First-principles data

Within HSE06, a (100)-oriented surface of tetragonal CuYOSe (#129) (9.6 Å thin film) is found to have an EA of 2.5 eV.
Within HSE06, a neutral Ta vacancy in a sheet of Ta2MoS5Se (36-atom cell) (remark: doubtful) is found to have an EA of 5.6 eV.
Within MS1, the (110) surface of Ca2V2O7 (C2/m) (16.7 Å film) is found to have an EA of 3.2 eV.
Within PBEsol, a (110)-oriented surface of tetragonal SnMgN2 (#122) (5.1 Å thin film) is found to have an EA of 4.4 eV.
A (110)-oriented surface of cubic BiAuCa2 (#225) (10.6 Å thin film) was studied in r²SCAN, where its EA equals 3.0 eV.
The (100) surface of RbSrSb (P4/nmm) (11.2 Å film) was studied in PBEsol, where its EA equals 2.2 eV.
Within PBEsol, a (11-20)-oriented surface of rhombohedral Pb2HgSr4 (#166) (8.5 Å thin film) is found to have an EA of 3.0 eV.
The point defect As(S) in a sheet of ZnYPS (substituted fraction x = 1/8) was studied in HSE06 (remark: doubtful), where its EA equals 5.7 eV.
Within LDA, the (001) surface of BaSn2Te3 (C2/c) (8.7 Å film) is found to have an EA of 3.4 eV.
Within HISS, a (001)-oriented surface of tetragonal AgYS2 (#113) (12.2 Å thin film) is found to have an EA of 3.1 eV.
Within PBEsol, a (001) film of GeO2 (about 10 Å thick) is found to have an EA of 5.8 eV.
The (010) surface of In2Al3As5 (Cm) (6.2 Å film) was studied in HSE06, where its EA equals 4.6 eV.
Within r²SCAN, a (100)-oriented surface of orthorhombic In5P2AsSb2 (#44) (4.4 Å thin film) is found to have an EA of 3.6 eV.
A (010)-oriented surface of monoclinic HgCsFCl2 (#11) (6.7 Å thin film) was studied in r²SCAN (remark: doubtful: the cells may differ in a second way, such as a distortion that only some of them made, so their differences needn't come from the stated change), where its EA equals 3.2 eV.
Within HSE06, the (001) surface of SnGe3 (Cmcm) (4.2 Å film, hydrogen-capped) is found to have an EA of 2.9 eV.
Within mTASK, a sheet of AsSeCl (P63mc) (1 layer) (remark: doubtful) is found to have an EA of 4.7 eV.
Within rev-vdW-DF2, a (11-20)-oriented surface of rhombohedral GeHfO3 (#160) (11.5 Å thin film) is found to have an EA of 2.9 eV.
Within PBEsol, the (010) surface of BaO3 (Aea2) (10.7 Å film) is found to have an EA of 2.0 eV.
A 2D sheet of monoclinic InGeS3 (#12) (1L) was studied in HSE06+D3(BJ), where its EA equals 4.4 eV.
A (100)-oriented surface of orthorhombic Ag3PSe4 (#31) (15.7 Å thin film) was studied in LDA, where its EA equals 4.8 eV.
Within r2SCAN+D3(BJ), a 2D sheet of Sn2S3 is found to have an EA of 4.6 eV.
A (11-20)-oriented surface of trigonal Au2TlKTe2 (#164) (4.7 Å thin film) was studied in MS0, where its EA equals 3.4 eV.
A 2D sheet of rhombohedral MgPSe3 (#148) (1L) was studied in LDA, where its EA equals 4.1 eV.
Within HSE06, the (010) surface of BeHgS2 (Pmn21) (7.6 Å film) is found to have an EA of 3.6 eV.